Computed values

Calculations on MnO₃Se (P2₁/c) with r2SCAN+U yield an electron DOS effective mass of 3.3 m_0, an effective density of states in the conduction band at 300 K of 1.5e+20 cm⁻³, a gap to the next-higher conduction band in the same spin channel of 0.04 eV, an effective hole mass of 22 m_0, a valence-band density-of-states effective mass of 14 m_0 and an effective valence band density of states (300 K) of 1.3e+21 cm⁻³.

Calculations on CsP₁₅ (P1̄) with r2SCAN+rVV10 shifted to the HSE06 gap yield a computed onset–gap separation (E_onset − E_gap) of 0.32 eV, an E_onset (direct absorption, α = 10/μm) of 2.59 eV, a coefficient of direct absorption for 589 nm light of 0.00 per μm and a η_max of an ideal 0.5 μm thick solar cell (direct transitions only) of 14.1 %.

With HSE06, we obtain for CrTe₈Ti₃ (R3̄m) a computed energy gap of 0.00 eV.

Calculations on Fe₂Rh₉Ru (P4/mmm) with r²SCAN yield a mean Bader atomic volume of iron of 10.0 Å^3, a mean Bader atomic volume of ruthenium of 13.3 Å^3 and a mean Bader atomic volume of rhodium of 14.4 Å^3.

Calculations on Ag₃CaLa (Cmcm) with r²SCAN yield an abs. cross section per particle volume (small sphere in water, 400–700 nm) of 41 μm²/μm³ and an abs. cross section per particle volume (small sphere in water, 700–1350 nm) of 4.5 μm²/μm³.

Calculations on InNbTi₂ (P4/mmm) with r²SCAN yield a Ti 3d orbital occupancy per atom of 2.8, a band center ε_3d − E_F of occupied Ti states of -1.16 eV, a Nb 4d orbital occupancy per atom of 4.5, a band center ε_4d − E_F of occupied Nb states of -1.37 eV, an In 5s orbital occupancy per atom of 1.2 and a band center ε_5s − E_F of occupied In states of -5.92 eV.

With r2SCAN+U+rVV10, we obtain for Cl₂I₂W (Cmmm) a W atomic magnetic moment μ(W) of 1.27 Bohr magnetons.

Calculations on Au₃CsTe₂ (P3̄m1) with r2SCAN+rVV10 shifted to the HSE06 gap yield a refractive index at 589 nm (E ⊥ c) of 2.95 and an index of refraction for c-polarized light (589 nm) of 3.04.

With r2SCAN shifted to the HSE06 gap, we obtain for AgF₂Tl (Amm2) a n_∞ of 2.24, an ε_inf of 5.01, a n at 589 nm of 2.51, a long-wavelength birefringence of 0.435, a birefringence at a wavelength of 589 nm of 0.873 and an E_onset (direct absorption, α = 1/μm) of 2.40 eV.

With r2SCAN+rVV10 shifted to the HSE06 gap, we obtain for C₃₂H₂₈N₂S₄ (P1̄) a n (λ = 589 nm, E at 39° to c) of 1.77, a RI at 589 nm (vibration direction 43° from a) of 1.87 and a refractive index n at 45° from [010] (λ = 589 nm) of 2.09.

Calculations on CaZnMn3Si5O15 (P-1) with r2SCAN+U yield an electron DOS effective mass of 0.45 m_0, an effective density of states in the conduction band at 300 K of 7.6e+18 cm⁻³, a gap to the next-higher conduction band in the same spin channel of 1.29 eV, an effective hole mass of 5.3 m_0, a valence-band density-of-states effective mass of 7.7 m_0 and an effective valence band density of states (300 K) of 5.3e+20 cm⁻³.

With r2SCAN+rVV10, we obtain for Pd(BF4)F (C2/c) a dE_g/dP of -9.9 meV/GPa, a computed dE_g/d ln V of 0.20 eV, a computed a_V (lowest direct gap) of 0.16 eV and a K of 19.8 GPa.

Calculations on C₂₁H₁₅NO₃ (P1̄) with r2SCAN+rVV10 yield a splitting of the top two valence bands of 0.03 eV.

With HSE06, we obtain for CuPdScO4 (Imma) a computed minimum direct energy gap of 1.09 eV, a computed E_g (with SOC) of 0.79 eV and a computed lowest direct bandgap including spin-orbit interaction of 1.08 eV.

With r²SCAN, we obtain for Bi4Ti3O12 (Aea2) a Bi 6s orbital occupancy per atom of 1.8, a bismuth 6s band centre (filled states only, valence band top at zero) of -8.20 eV, a Bi 6p orbital occupancy per atom of 1.3, a bismuth 6p band centre (filled states only, valence band top at zero) of -3.56 eV, a Ti 3d orbital occupancy per atom of 2.0 and a titanium 3d band centre (filled states only, valence band top at zero) of -3.19 eV.

With r²SCAN, we obtain for NP₂V₄ (Pbam) an abs. cross section per particle volume (small sphere in water, 400–700 nm) of 15 μm²/μm³ and an abs. cross section per particle volume (small sphere in water, 700–1350 nm) of 4.1 μm²/μm³.